We ran r2SCAN on AlP (space group F-43m) doped with 3.8×10²⁰ cm⁻³ O occupying 1.56% of the P sublattice (periodic array of neutral dopants, at the undoped r2SCAN lattice, a competing form, site symmetry -43m) (remark: not checked against measurements) and found that its energy above the most stable configuration (3m site symmetry) is 0.42 eV, its mean NN distance d_NN of O is 2.108 angstrom and its shift of O away from its nominal lattice site is 0.00 angstrom. We ran r2SCAN on a Ge dangling bond (backed by three Ge) near the interface of HfO2 on Ge(001) (0.7 Å into the Ge from interface 2, the lower (001) face of Ge against HfO2, total charge 0, reaction: Ge• + H2 → Ge-H + H) (remark: one path at one site in one model; an end point may not be fully relaxed; not checked against measurements) and found that its ΔE(∞), reactants and products each at infinite separation is 1.53 eV.